Relaxed structures from a DFT study of V on Si's site at the C core of the 30° Shockley partial in SiC (F-43m)

They can include metastable forms and reference structures, such as a clean host or a free molecule. Learned potentials proposed many of the starting structures, and made any amorphous part.

The defect in the dipole's cell (C288Si287V, charge +1), relaxed in r2SCAN:
576
Lattice="16.4965 -15.1155 0.7512 15.6266 15.1155 -0.6638 0 0 12.3218" pbc="T T T"
C 9.608 7.228 -0.276
Si 20.341 5.345 -0.167
C 20.321 7.225 -0.171
Si 11.405 7.855 -0.19
Si 22.091 7.855 -0.226
C 11.424 9.747 -0.169
C 16.853 2.197 -0.057
Si 13.28 2.829 -0.094
Si 18.619 2.83 -0.081
C 13.223 4.71 -0.144
C 18.572 4.714 -0.124
Si 15.007 5.338 -0.123
C 14.987 7.223 -0.133
Si 16.768 7.85 -0.128
C 16.772 9.736 -0.102
Si 13.22 10.371 -0.107
Si 18.547 10.36 -0.12
C 18.569 12.247 -0.067
Si 11.678 0.31 0.025
C 13.269 12.261 -0.036
Si 15.067 12.898 -0.016
C 9.967 -0.391 0.129
Si 9.99 -2.294 0.238
Si 20.633 -2.187 0.177
C 22.52 -5.333 0.316
C 24.322 -2.76 0.332
Si 8.251 -4.828 0.373
Si 24.315 -4.68 0.386
C 8.272 -3.001 0.375
C 6.462 -5.393 0.457
Si 4.702 -2.236 0.555
Si 26.15 -2.173 0.652
C 4.737 -0.337 0.67
Si 3.043 0.32 0.748
C 31.685 -0.322 0.845
Si 29.929 0.317 0.897
C 3.235 2.211 0.915
C 26.305 -0.286 0.955
Si 5.05 2.825 0.979
Si 26.524 2.893 1.137
C 5.098 4.714 1.057
C 26.545 4.765 1.17
Si 6.901 5.32 1.187
Si 8.708 7.874 1.239
C 7.35 -0.511 1.301
C 8.781 2.138 1.312
C 24.752 2.347 1.257
C 10.524 4.699 1.325
Si 22.994 5.385 1.288
C 22.983 7.254 1.297
Si 10.566 2.813 1.384
Si 21.272 2.844 1.401
C 15.903 4.71 1.425
C 21.235 4.728 1.365
Si 12.315 5.336 1.38
Si 17.678 5.339 1.416
C 12.304 7.224 1.363
C 17.657 7.222 1.408
Si 19.432 7.847 1.381
Si 14.093 7.852 1.405
C 14.106 9.741 1.432
C 19.429 9.729 1.402
Si 15.892 10.369 1.449
C 23.088 -0.31 1.49
Si 19.601 0.32 1.549
C 14.179 2.194 1.47
C 19.515 2.205 1.464
Si 15.954 2.826 1.471
C 15.934 12.259 1.511
Si 17.718 12.893 1.501
C 12.513 -0.327 1.61
C 17.844 -0.318 1.581
Si 8.98 0.271 1.593
Si 14.28 0.311 1.576
Si 24.728 0.528 1.592
C 14.402 -12.902 1.693
Si 16.184 -12.272 1.673
C 16.231 -10.381 1.731
Si 18.016 -9.753 1.742
Si 16.221 -4.72 1.737
C 16.172 -2.834 1.686
Si 12.612 -2.215 1.705
Si 17.944 -2.203 1.682
Si 12.69 -9.739 1.781
C 12.691 -7.857 1.799
C 18.031 -7.863 1.764
Si 14.465 -7.233 1.766
Si 19.818 -7.236 1.799
C 14.446 -5.347 1.753
C 19.811 -5.346 1.779
Si 10.89 -4.747 1.821
Si 21.598 -4.711 1.827
C 10.858 -2.861 1.788
C 21.557 -2.822 1.762
Si 23.335 -2.158 1.784
C 23.416 -7.887 1.915
Si 9.135 -7.254 1.899
C 9.125 -5.383 1.914
Si 7.349 -2.321 1.863
C 25.22 -5.331 1.962
Si 5.572 -4.77 2.014
C 5.585 -2.897 2.044
Si 27.026 -4.726 2.111
Si 5.778 0.274 2.141
C 27.067 -2.834 2.188
Si 28.884 -2.216 2.263
C 2.19 -0.326 2.281
Si 0.44 0.316 2.329
C 29.031 -0.322 2.416
Si 27.297 0.324 2.504
C 5.985 2.153 2.507
C 27.379 2.225 2.647
Si 25.661 5.383 2.733
Si 7.809 2.749 2.78
Si 23.891 2.947 2.826
C 7.812 4.663 2.761
C 23.877 4.799 2.816
Si 9.606 5.323 2.839
C 9.608 7.228 2.805
C 22.164 2.224 2.941
C 13.219 4.707 2.937
Si 20.343 5.348 2.913
C 14.987 7.223 2.948
C 20.323 7.229 2.909
Si 11.404 7.856 2.891
Si 22.094 7.864 2.854
C 11.421 9.75 2.912
Si 22.224 0.332 3.04
C 11.481 2.184 2.962
C 16.855 2.197 3.022
Si 13.268 2.822 2.989
Si 18.62 2.831 2.999
C 18.574 4.715 2.955
Si 15.004 5.337 2.958
Si 16.769 7.851 2.953
C 16.777 9.739 2.978
Si 13.217 10.372 2.975
Si 18.556 10.365 2.96
C 13.26 12.263 3.047
C 18.598 12.257 3.012
C 15.187 -0.321 3.122
C 20.486 -0.31 3.117
Si 11.586 0.305 3.132
Si 16.945 0.312 3.105
Si 15.057 12.897 3.066
C 17.059 -12.904 3.202
Si 18.852 -12.273 3.214
C 13.51 -2.84 3.244
C 18.854 -2.832 3.247
Si 15.273 -2.206 3.214
C 9.792 -0.343 3.216
Si 13.529 -12.266 3.253
C 13.567 -10.376 3.305
C 18.905 -10.383 3.283
Si 20.698 -9.76 3.338
Si 15.346 -9.749 3.281
C 15.354 -7.861 3.302
Si 17.135 -7.234 3.301
C 11.787 -5.36 3.345
C 17.12 -5.346 3.286
Si 13.554 -4.725 3.294
Si 18.902 -4.718 3.302
Si 9.944 -2.225 3.319
Si 20.63 -2.194 3.262
C 10.032 -7.867 3.413
C 20.721 -7.864 3.353
Si 11.803 -7.239 3.352
Si 22.515 -7.237 3.427
C 22.522 -5.329 3.395
C 24.332 -2.75 3.409
C 6.455 -5.375 3.538
Si 8.217 -4.744 3.459
Si 24.318 -4.676 3.464
C 8.181 -2.822 3.462
Si 4.761 -2.246 3.632
Si 26.18 -2.185 3.73
C 4.937 -0.351 3.728
Si 3.138 0.304 3.814
C 31.656 -0.323 3.932
C 26.421 -0.318 4.047
Si 29.906 0.318 3.989
Si 24.774 0.527 3.957
C 3.258 2.199 3.989
Si 5.066 2.814 4.049
C 5.103 4.71 4.129
Si 26.538 2.901 4.223
C 24.782 2.341 4.343
C 26.551 4.77 4.252
Si 6.903 5.323 4.261
Si 8.708 7.876 4.318
C 8.749 2.128 4.41
C 10.517 4.694 4.408
C 21.234 4.729 4.445
Si 22.993 5.389 4.374
C 12.303 7.222 4.443
C 22.982 7.257 4.377
C 14.183 2.195 4.547
C 19.512 2.205 4.544
Si 10.552 2.8 4.468
Si 15.955 2.826 4.55
Si 21.268 2.846 4.484
C 15.904 4.71 4.505
Si 12.312 5.332 4.46
Si 17.679 5.339 4.496
C 17.658 7.222 4.488
Si 19.432 7.847 4.461
Si 14.093 7.851 4.485
C 14.107 9.74 4.511
C 19.428 9.728 4.485
Si 15.893 10.368 4.527
C 23.197 -0.273 4.595
Si 14.286 0.31 4.64
Si 19.59 0.32 4.638
C 15.935 12.259 4.586
Si 17.72 12.895 4.572
C 12.532 -0.328 4.661
C 17.836 -0.318 4.664
C 14.395 -12.902 4.775
Si 16.178 -12.27 4.754
C 16.228 -10.38 4.812
Si 18.014 -9.75 4.823
C 18.031 -7.86 4.844
Si 14.466 -7.231 4.848
C 14.446 -5.346 4.836
Si 16.221 -4.719 4.819
C 10.857 -2.857 4.839
C 16.171 -2.834 4.769
C 21.574 -2.809 4.841
Si 12.612 -2.213 4.772
Si 17.941 -2.203 4.764
Si 8.923 0.267 4.82
Si 12.694 -9.736 4.863
C 12.692 -7.855 4.882
Si 19.819 -7.233 4.879
C 19.815 -5.34 4.859
Si 10.889 -4.741 4.886
Si 21.604 -4.703 4.907
Si 23.364 -2.14 4.871
C 23.416 -7.885 4.993
Si 9.136 -7.253 4.961
C 9.126 -5.384 4.96
C 25.219 -5.33 5.043
Si 5.572 -4.771 5.105
Si 7.334 -2.298 5.109
Si 27.024 -4.726 5.197
C 5.577 -2.901 5.155
C 27.062 -2.834 5.281
C 2.2 -0.324 5.327
Si 28.878 -2.21 5.352
Si 0.447 0.316 5.386
Si 5.715 0.293 5.373
C 29.007 -0.316 5.52
Si 27.251 0.336 5.605
C 5.954 2.18 5.603
C 7.339 -0.487 5.681
C 27.378 2.23 5.733
C 7.806 4.677 5.842
Si 25.656 5.386 5.813
Si 7.79 2.769 5.859
Si 23.896 2.906 5.894
C 23.881 4.779 5.891
Si 9.604 5.328 5.917
C 9.608 7.231 5.885
Si 22.092 7.858 5.935
C 11.5 2.187 6.04
C 22.161 2.226 6.016
C 13.224 4.712 6.016
C 18.573 4.714 6.036
Si 15.006 5.339 6.038
Si 20.342 5.346 5.994
C 14.988 7.224 6.028
C 20.322 7.226 5.99
Si 11.406 7.856 5.97
Si 16.768 7.85 6.033
C 11.424 9.749 5.992
Si 18.548 10.361 6.04
Si 22.258 0.344 6.103
C 16.854 2.197 6.104
Si 13.276 2.828 6.065
Si 18.619 2.831 6.08
C 16.772 9.737 6.059
Si 13.22 10.371 6.054
C 18.57 12.247 6.093
C 13.269 12.262 6.125
Si 15.067 12.898 6.145
C 15.176 -0.319 6.205
C 20.502 -0.304 6.18
Si 11.671 0.304 6.194
Si 16.939 0.312 6.188
C 17.062 -12.904 6.276
Si 13.528 -12.267 6.338
Si 18.856 -12.273 6.288
C 13.501 -2.835 6.325
C 18.857 -2.829 6.325
Si 15.268 -2.205 6.295
Si 20.633 -2.187 6.338
C 9.977 -0.36 6.268
C 13.568 -10.376 6.386
C 18.906 -10.383 6.358
Si 20.699 -9.763 6.412
Si 15.346 -9.749 6.363
C 15.356 -7.861 6.383
C 20.721 -7.866 6.431
Si 11.798 -7.233 6.432
Si 17.136 -7.233 6.382
C 11.777 -5.35 6.425
C 17.122 -5.346 6.367
Si 13.549 -4.722 6.375
Si 18.903 -4.717 6.382
Si 9.989 -2.253 6.391
C 10.023 -7.853 6.493
Si 22.514 -7.236 6.506
C 22.52 -5.331 6.476
Si 8.252 -4.817 6.53
Si 24.315 -4.679 6.546
C 8.274 -2.993 6.527
C 24.322 -2.76 6.493
C 6.464 -5.391 6.617
Si 4.704 -2.235 6.713
Si 26.15 -2.173 6.813
C 4.735 -0.336 6.826
Si 3.046 0.32 6.908
C 31.685 -0.322 7.008
C 26.305 -0.286 7.116
Si 29.929 0.317 7.059
C 3.236 2.212 7.075
Si 5.05 2.827 7.13
C 5.096 4.718 7.216
Si 26.524 2.893 7.298
C 26.545 4.766 7.331
Si 6.898 5.332 7.338
C 7.368 -0.499 7.424
C 24.752 2.348 7.418
Si 22.995 5.387 7.448
Si 8.708 7.877 7.398
C 8.786 2.154 7.468
Si 10.568 2.818 7.535
C 10.526 4.705 7.485
C 21.236 4.729 7.526
Si 12.317 5.338 7.539
C 12.305 7.227 7.524
C 22.984 7.256 7.458
Si 19.433 7.85 7.541
C 14.183 2.196 7.629
C 19.516 2.205 7.625
Si 15.956 2.827 7.631
Si 21.273 2.845 7.562
C 15.905 4.712 7.586
Si 17.68 5.34 7.576
C 17.659 7.224 7.568
Si 14.094 7.853 7.565
C 14.107 9.742 7.593
C 19.432 9.732 7.562
Si 15.893 10.37 7.609
C 17.845 -0.317 7.741
C 23.088 -0.309 7.651
Si 8.995 0.284 7.707
Si 14.29 0.312 7.737
Si 19.602 0.32 7.71
C 15.936 12.26 7.673
Si 17.72 12.895 7.661
Si 16.184 -12.272 7.834
C 16.173 -2.833 7.847
Si 17.944 -2.202 7.843
C 12.533 -0.325 7.769
Si 24.728 0.528 7.752
C 14.402 -12.902 7.855
C 16.231 -10.381 7.892
Si 18.016 -9.753 7.903
Si 12.691 -9.738 7.941
C 18.032 -7.863 7.925
Si 14.466 -7.232 7.927
C 14.446 -5.347 7.913
C 19.811 -5.345 7.94
Si 16.221 -4.719 7.898
C 10.858 -2.851 7.944
C 21.557 -2.822 7.923
Si 12.616 -2.211 7.865
Si 23.335 -2.158 7.945
C 12.691 -7.856 7.959
Si 19.818 -7.236 7.959
Si 10.89 -4.739 7.979
Si 21.598 -4.71 7.988
Si 7.357 -2.302 8.003
C 23.414 -7.88 8.075
Si 9.136 -7.25 8.06
C 9.125 -5.377 8.074
C 25.221 -5.329 8.123
Si 5.575 -4.765 8.171
C 5.592 -2.89 8.203
Si 27.027 -4.725 8.272
C 27.067 -2.833 8.349
Si 5.796 0.279 8.278
Si 28.884 -2.216 8.424
C 2.194 -0.325 8.443
Si 0.442 0.316 8.491
C 29.031 -0.322 8.578
Si 27.297 0.324 8.665
C 5.986 2.16 8.663
C 27.379 2.225 8.808
Si 7.796 2.775 8.903
C 7.809 4.679 8.915
Si 25.661 5.384 8.894
Si 23.891 2.947 8.986
C 23.877 4.8 8.977
Si 9.606 5.328 8.994
C 9.609 7.23 8.966
Si 22.094 7.865 9.014
C 11.486 2.186 9.119
C 22.164 2.225 9.102
Si 13.276 2.825 9.146
C 13.221 4.708 9.097
C 18.575 4.716 9.116
Si 15.006 5.338 9.118
Si 20.344 5.349 9.074
C 14.989 7.225 9.108
C 20.324 7.231 9.07
Si 11.405 7.857 9.05
Si 16.771 7.852 9.113
C 16.779 9.741 9.139
C 11.421 9.751 9.073
Si 13.217 10.373 9.135
Si 18.559 10.367 9.12
Si 22.224 0.332 9.201
C 16.857 2.198 9.183
Si 18.621 2.832 9.159
C 13.261 12.264 9.208
C 18.604 12.261 9.172
Si 15.058 12.898 9.227
C 9.813 -0.346 9.342
C 15.192 -0.32 9.285
C 20.486 -0.309 9.278
Si 11.611 0.311 9.279
Si 16.948 0.313 9.268
C 17.06 -12.904 9.363
Si 13.529 -12.266 9.414
Si 18.853 -12.273 9.374
C 18.905 -10.383 9.444
Si 15.346 -9.749 9.442
C 17.12 -5.346 9.447
C 13.512 -2.84 9.405
C 18.854 -2.832 9.408
Si 15.275 -2.206 9.375
Si 20.63 -2.193 9.424
C 13.567 -10.376 9.465
Si 20.698 -9.759 9.497
C 15.355 -7.861 9.463
C 20.721 -7.863 9.514
Si 11.803 -7.239 9.512
Si 17.135 -7.234 9.462
C 11.787 -5.359 9.503
Si 13.555 -4.725 9.454
Si 18.902 -4.718 9.463
Si 9.948 -2.232 9.478
C 10.032 -7.866 9.573
Si 22.515 -7.235 9.588
C 22.522 -5.328 9.557
Si 8.217 -4.743 9.617
Si 24.318 -4.676 9.626
C 8.181 -2.811 9.618
C 24.332 -2.749 9.57
C 6.456 -5.372 9.698
Si 4.769 -2.242 9.787
Si 26.18 -2.185 9.891
C 4.961 -0.347 9.886
Si 3.146 0.305 9.972
C 31.657 -0.322 10.093
Si 29.907 0.318 10.15
Si 24.774 0.527 10.118
C 3.261 2.199 10.149
C 26.421 -0.318 10.208
Si 5.066 2.818 10.206
C 5.103 4.711 10.29
Si 26.538 2.901 10.383
C 26.551 4.77 10.413
Si 6.902 5.324 10.42
C 8.74 2.159 10.542
C 24.782 2.341 10.504
Si 22.993 5.389 10.535
C 22.982 7.257 10.538
Si 8.708 7.876 10.479
Si 10.575 2.803 10.626
Si 21.269 2.846 10.645
C 10.517 4.694 10.568
C 21.234 4.729 10.606
Si 12.316 5.333 10.62
C 12.302 7.222 10.604
C 17.658 7.223 10.649
Si 19.433 7.848 10.622
Si 14.094 7.851 10.645
C 19.43 9.731 10.646
C 14.183 2.195 10.708
C 19.512 2.205 10.705
Si 15.957 2.827 10.711
C 15.905 4.711 10.666
Si 17.68 5.339 10.657
C 14.107 9.74 10.672
Si 15.893 10.369 10.688
C 15.937 12.259 10.746
Si 17.722 12.895 10.732
C 12.531 -0.329 10.821
C 17.837 -0.318 10.827
C 23.197 -0.273 10.757
Si 14.291 0.31 10.802
Si 19.59 0.32 10.8
C 14.395 -12.902 10.936
Si 16.179 -12.27 10.915
C 16.172 -2.834 10.93
Si 12.615 -2.218 10.933
Si 17.942 -2.203 10.926
C 16.229 -10.38 10.973
Si 12.694 -9.736 11.023
Si 18.014 -9.75 10.984
C 12.692 -7.855 11.042
C 18.032 -7.86 11.006
Si 14.466 -7.232 11.009
Si 19.82 -7.233 11.041
C 14.446 -5.347 10.997
C 19.815 -5.341 11.021
Si 10.892 -4.749 11.045
Si 16.221 -4.72 10.98
C 10.858 -2.863 10.999
C 21.574 -2.809 11.003
Si 23.364 -2.14 11.033
V 8.909 0.262 10.986
Si 9.135 -7.254 11.121
C 9.125 -5.383 11.12
Si 21.604 -4.703 11.069
C 23.416 -7.885 11.156
C 25.219 -5.33 11.204
Si 5.574 -4.772 11.265
C 5.581 -2.895 11.317
Si 7.344 -2.315 11.273
Si 27.025 -4.726 11.358
C 27.062 -2.834 11.442
Si 28.878 -2.209 11.513
C 2.205 -0.323 11.486
Si 0.449 0.316 11.546
Si 5.711 0.302 11.539
C 29.007 -0.315 11.681
Si 27.251 0.336 11.766
C 5.95 2.181 11.765
C 27.378 2.23 11.894
C 7.337 -0.501 11.951
Si 7.781 2.758 12.035
C 7.809 4.668 12.002
Si 25.656 5.385 11.974
Si 23.896 2.905 12.055
C 23.88 4.778 12.052
Si 9.606 5.325 12.082
C 11.498 2.185 12.203
C 22.16 2.226 12.177
C 20.503 -0.304 12.342
Si 22.258 0.343 12.264
C 17.063 -12.904 12.437
Si 18.857 -12.274 12.449
C 15.173 -0.32 12.368
Si 16.938 0.311 12.35
Si 13.528 -12.267 12.498
C 13.568 -10.377 12.547
C 18.907 -10.384 12.519
Si 15.346 -9.75 12.524
C 15.356 -7.861 12.544
Si 17.136 -7.234 12.543
C 17.122 -5.346 12.528
Si 13.549 -4.724 12.536
Si 18.904 -4.717 12.543
C 13.501 -2.836 12.486
C 18.857 -2.83 12.486
Si 15.268 -2.206 12.456
Si 20.701 -9.764 12.575
C 20.722 -7.868 12.593
Si 11.799 -7.236 12.593
C 11.777 -5.353 12.586
C 10.023 -7.854 12.653
Si 22.515 -7.239 12.669
